First-principles data

When LaSnBi [Cmcm] is calculated with DFT-PBEsol, the total magnetic moment per atom is 0.0 μ_B/atom.